Simulation summary

r2SCAN+rVV10 gives wurtzite GaN with Mg on 8.33% of the cation sites and Zr on 8.33% of the cation sites (stress-free, one quasi-random Ga40Mg4Zr4N48 cell, single domain) an e33^clamped-ion of -0.85 C/m², an internal-strain part of the piezoelectric stress constant e33 of 2.10 C/m² and a C33 at fixed internal atomic coordinates of 418 GPa.
PBEsol gives an interstitial O atom in a stack of orthorhombic Hf0.5Zr0.5O2 sandwiched between W(001) electrodes (separation of 1.6 Å from the electrode's top atomic plane facing interface 2, areal concentration 7.5×10¹³ cm⁻²) (remark: one site in one model; the oxide holds a little charge at the Fermi level; only its sign was checked against measurements) a ΔΦe, positive for increasing effective work function of -0.01 eV.
LAK on r2SCAN geometries predicts that an O atom (bonded to 1 In and 2 Ga; 3.26 Å from the defect) at an O vacancy holding one H (charge +1; as H on metal; the missing O was bonded to 3 In and 1 Ga; nearest metals Ga at 1.8 Å, In at 2.3 Å, In at 2.4 Å, Ga at 3.2 Å and In at 3.3 Å) in amorphous In-Ga oxide (In:Ga = 1:1) (remark: such values missed their lab check; a learned potential made the glass) has a ¹⁷O quadrupole coupling constant (C_Q) of 4.34 MHz.
DD-PBE0 on HSE06 geometries predicts that a Cl-on-O substitution in monoclinic zirconium oxide (charge +2, spin 1/2, on the O site with 3 Zr at a mean 2.09 Å, about C1 symmetry, nucleus: Zr with 7 O at 2.05 to 2.31 Å, 2.15 Å from the atom with the most spin) (remark: this charge is never the stable one) has a CQ(⁹¹Zr) of -17.8 MHz and a Voronoi atomic spin population ρ of -0.012 electrons.
DD-r2SCAN gives an Au-on-Ga substitution in indium gallium zinc oxide (P2/m) (ordered cations, spin moment of 1 μB in the +1 charge state and 0 μB in the 0 charge state) a (+1/0) level relative to the valence band maximum of 1.23 eV and a (+1/0) level's depth below the conduction band minimum of 2.85 eV.
r2SCAN+rVV10 predicts that GeH4 adsorbed on bare Al(111) (coverage 0.91 per nm², intact) (remark: some Bader basins are ill defined) has a net QTAIM charge of the adsorbate of -0.03 e.
ωB97X-D3(BJ) gives gaseous Ni(MeCp)⁻ (triplet, anion of: (methylcyclopentadienyl)nickel) (remark: a ground state's spin is unsure) a stockholder (Hirshfeld) charge on Ni of -0.38 e, a Hirshfeld charge of the methylcyclopentadienyl group of -0.62 e, a spin population (Hirshfeld) of the nickel atom of 1.81 and a Hirshfeld spin on the C₅H₄Me ligand of 0.19.
r2SCAN on r2SCAN+rVV10 geometries gives an Al atom (in C4H10AlO; bonded to O and C, and to 2 N of the surface) of the adsorbed product of the step N-H* + AlMe2(OiPr) → N-AlMe(OiPr)* + CH4 on AlN(10-10), with one NH2 on each top Al and one H on each top N (coverage 1.08 per nm²) (remark: the product may have lower forms) a ground-state q_Bader(Al) of 2.39 e, a final-state Bader charge of Al, including the core-hole charge of 2.65 e and a Bader electrons gained by the adsorbate upon core-hole creation (overestimates the charge transfer) of 0.37.
PBEsol predicts that wurtzite AlN with 8.33% Zn on the cation sublattice and 8.33% O on the anion sublattice (fully relaxed, single Al44Zn4N44O4 SQS, single domain) (remark: not checked against measurements) has an elastic stiffness constant C11 of 354 GPa, an elastic stiffness constant C12 of 131 GPa, an elastic stiffness constant C13 of 106 GPa, an elastic stiffness constant C33 of 343 GPa and an elastic stiffness constant C44 of 102 GPa.
RPBE on rescaled r2SCAN geometries predicts that a free-standing (111) nanofilm (thickness 4.95 nm) of copper (Fm-3m) (d = 24 ML, current parallel to [1-21], T = 300 K) (remark: not checked against measurements) has a ballistic conductance normalised to width of 67.2 G₀/nm, a conductance per unit cross-section in the ballistic limit of 1.02 ×10¹⁵ S/m², a ballistic conductance per unit area relative to bulk of 0.954 and a conductivity relative to bulk at the same constant relaxation time of 0.933.
r2SCAN+SOC + Boltzmann transport with a constant mean free path gives C15 LuRh2 (Fd-3m) (r2SCAN structure) (remark: not checked against measurements) a Δρ⊥/ρ0 (orbital, averaged over three axes, Bλ = 100 T·nm) of 2.3 %, a Δρ⊥/ρ0 (orbital, averaged over three axes, Bλ = 1000 T·nm) of 59 %, an orbital Δρ/ρ (B ∥ I, three-axis average, Bℓ = 100 T nm) of 0.70 % and an orbital Δρ/ρ (B ∥ I, three-axis average, Bℓ = 1000 T nm) of 13 %.
TASK gives vacant O site near the boundary between non-crystalline SiO2 and non-crystalline InGaZnO4 (model 2) (site in the amorphous InGaZnO4 film, 1.3 Å off interface 2, bonds to 2 indium and 1 zinc) (remark: one site in one model; shallow levels aren't counted; a lower structure may be missing) a thermodynamically stable charge state with EF at the valence band maximum of amorphous InGaZnO4 of 2 e and a stable charge state at the CBM of amorphous InGaZnO4 of 0.00 e.
r2SCAN with HSE06 band edges gives substitutional Hf in germanium (optimal growth conditions for doping, Hf at -1.44 eV and Ge at 0 eV on a chemical-potential scale where the pure elements are 0) (remark: an unsure finite-size correction; the defect may not keep this charge in a larger cell; not checked against measurements) a formation energy in the -2 charge state with the Fermi level at the valence band maximum of 5.17 eV and a formation energy in the -3 charge state with the Fermi level at the valence band maximum of 6.31 eV.
r²SCAN gives an In atom (with a share of the trapped electrons; neighbours O at 2.08, 2.09 and 2.17 Å; nearest metal Zn at 2.86 Å; 1.47 Å from the defect) at an O vacancy (charge 0; the missing O was bonded to 1 In, 1 Ga and 2 Zn; nearest metals In at 1.5 Å, Ga at 1.8 Å, Zn at 1.8 Å, Zn at 2.8 Å and Ga at 3.7 Å) in amorphous 2:1:1 indium-gallium-zinc oxide (remark: not checked against measurements; a learned potential made the glass; with the core hole its sign may differ) a ΔEB(In 1s, initial state) with respect to the pristine-film In average of 0.25 eV and an initial-state chemical shift of the In 1s XPS binding energy from the same atom's defect-free value of 0.51 eV.
RPBE ΔSCF on r2SCAN+rVV10 geometries predicts that a surface Mo atom (bonded to 2 N; 0.4 Å below the surface's top heavy atom; one of 8 alike) of bare β-Mo2N(001) (remark: its lab check passed, but had no case like this) has a Mo 3d5/2 relative binding energy (substrate line set to zero) of -0.24 eV.
r2SCAN molecular dynamics predicts that the recoil ejection of Mo from the surface of clean Mo(110) + 4.8 H/nm² (kick along the outward normal to the Mo atom, which has 10 Mo-Mo and 2 Mo-H bonds to the surface and lies 1.10 Å below the highest atom, 0.84 nm² cell at 0 K) (remark: this method missed its lab check on differences between elements' cohesive energies; it passes close to another atom) has a recoil energy threshold of 7.82 eV and a threshold recoil energy / frozen-atom removal energy of 1.04.
r²SCAN predicts that substitutional Te in elemental silicon (lowest-energy configuration for each charge state) has a triply degenerate eigenvalue of the elastic dipole tensor (q = 0, > 0 for dilatation of the crystal) of 6.6 eV.
r²SCAN predicts that an O atom (bonded to 1 In, 2 Ga and 1 Zn; 2.66 Å from the defect) at interstitial H (charge +1; as a hydroxyl; nearest metals Ga at 2.4 Å, In at 2.5 Å, Ga at 2.7 Å, Ga at 2.8 Å and In at 3.2 Å) in amorphous 2:2:1 indium-gallium-zinc oxide (remark: not checked against measurements; a learned potential made the glass; without the cell's charged background, about 0.2 eV higher per unit of positive charge; with the core hole its sign may differ) has a ΔEB(O 1s, initial state) with respect to the pristine-film O average of 0.15 eV and an initial-state chemical shift of the O 1s XPS binding energy from the same atom's defect-free value of -0.13 eV.
optB88-vdW//rev-vdW-DF2 predicts that the surface reaction CHCHCHCCCHO_ads → CHCHCHCCCO_ads + H_ads on single-crystal Ru(10-11) (remark: the same calculation in rev-vdW-DF2 missed its lab check) has an Ea from the adsorbed reactant of 1.11 eV.
ωB97X-D3(BJ) gives gaseous TeHPh⁺ (doublet, cation of: hydrido(phenyl)tellurium) a Te–H distance (center to ligand) of 1.655 Å, a Te–C distance (center to ligand) of 2.024 Å and a C-Te-H bond angle of 95 °.
HSE06-D3(BJ)//r2SCAN+rVV10 with a CCSD(T) cluster correction predicts that the etch step (*O)3SiF + CF4(g) → (*O)2SiF2 + *OCF3 (CF4 breaking the Si-O back bond) on amorphous SiO2 surface bearing 4.1 OH per square nanometer (cleavage of the 1.63 Å bond of the Si initially coordinated by F at 1.56 Å and O at 1.61, 1.62 and 1.63 Å, cell area 1.45 nm²) (remark: not checked against measurements; one patch of a glass that a learned potential made; one site of one small amorphous model; the surface is metastable, as it has a lower form) has an adsorption energy of the pre-reaction complex (negative if exothermic) of -0.51 eV and a reaction energy from separated reactants to product of -1.65 eV.
B3LYP-D4/C-PCM gives the second intermediate in the aqueous cleavage of the Si-O bond of SiF3-OSiH3 (a cluster model of SiO2) by HF with HCl (3 further explicit waters, etchant at 1 mol/L, its parts already together, associative path; at this point: adduct) a d(Si–O) for the bond to the leaving group of 1.839 Å.
HSE06 predicts that a single water molecule incorporated molecularly or as two hydroxyl groups in amorphous indium gallium zinc oxide (In:Ga:Zn = 3:1:2) (at a site beside a void where it rests at charge 0 as two hydroxyls, with O bonded to Zn at 2.06 Å, In at 2.14 Å, and O bonded to Ga at 1.96 Å, In at 2.34 Å, Fermi level at the conduction band minimum, against water vapour) (remark: a learned potential made the glass; not checked against measurements, and a related check on crystals missed; without dispersion; one site in one model) has a formation energy in charge state 0 of -0.72 eV.
PBEsol gives polar orthorhombic (Pca21) ZrO2 with Y on 6.25% of the cation sites, Ga on 6.25% of the cation sites and compensating vacancies on 3.12% of the O sites (stress-free, one quasi-random Zr28Y2Ga2O62 cell) (remark: not checked against measurements) a theoretical band gap (counting any defect levels) of 3.56 eV.
PBEsol on r2SCAN geometries gives 1/2[1-10](110) slip in indium(III) phosphide (F-43m) (remark: not checked against measurements) an unstable stacking energy, atoms relaxed only perpendicular to the fault plane of 1130 mJ/m².
r2SCAN+rVV10 predicts that tetragonal (P4mm) BaTiO3(001) sandwiched between RuO2-terminated SrRuO3(001) electrodes under short-circuit conditions (thickness 17 cation planes, terminated by BaO, in-plane biaxial strain -2%, SrRuO3 in the cubic perovskite structure strained to match the ferroelectric, abrupt junctions, single-domain state) (remark: the same calculation in HSE06 missed its lab check; sensitive to spin; carriers spilled into the film in r2SCAN+rVV10, so barriers and fields reflect a pinned band edge, not the interface) has an electron SBH at the interface on the tail side of the polarization vector of 1.31 eV, an n-type SBH (polarization into the interface) of 0.00 eV, a p-type SBH (polarization away from the interface) of 0.95 eV and a hole SBH at the interface on the head side of the polarization vector of 2.26 eV.
r2SCAN+rVV10 gives the reaction 2 As (top layer) → As2(g) + a dimer vacancy (desorption of a group V dimer) at the two atoms of one dimer (bare As and bare As) on clean silicon (001) surface with a 2×1 reconstruction (surface supercell of 2.36 nm²) (remark: not checked against measurements; its electronic state is in doubt; no saddle was found) an Ea of 5.37 eV.
B3LYP-D4/C-PCM with 12 explicit outer waters gives aqueous [Co(CHO2)(H2O)5]⁺ (octahedral, quartet, ligand bound by 1 carboxyl O; ligand, in any protonation state: formate) a mean cobalt–carboxyl oxygen bond length of 2.126 Å, a mean bond length ⟨Co–Ow⟩ of 2.145 Å, a number of hydrogen bonds donated to outer-sphere water molecules of 9 and a number of hydrogen bonds accepted from outer-sphere water molecules of 6.
RPBE gives the CsCl-type RuAl(110)/7.9 H atoms per nm²/CsCl-type RuAl(110) junction (bottom-up layer sequence, 0° between close-packed rows) (remark: the same calculation in r2SCAN missed its lab check; an idealized interface) a work of separation W_sep at the weakest plane of 2.85 J/m2.
ωB97M-V//ωB97X-D3(BJ) gives gaseous SiFCl2Br (name: bromodichlorofluorosilane) a Br 4p component of the MO emptied upon vertical ionization of 77 %, a Cl 3p component of the MO emptied upon vertical ionization of 22 % and a r_rms of the orbital vacated on vertical ionisation of 1.9 Å.
CCSD(T) with measured sublimation enthalpies and rev-vdW-DF2's formation energy of the solid predicts that the reaction Ru(C6H6)(chd)(g) + SiH3CH3(g) → RuSi(s) + 13/6 C6H6(g) + 7/2 H2(g) (chd: 1,3-cyclohexadiene) has a ΔH_rxn(298 K) of -1.56 eV.
ωB97M-V//ωB97X-D3(BJ) gives the gas-phase dissociative ionization e⁻ + Pt(PMe3) → Pt⁺ + PMe3 + 2 e⁻ (remark: not checked against measurements; unsure, as CCSD(T) disagrees; includes a large, rough spin-orbit shift) a 0 K thermochemical threshold energy of 11.54 eV.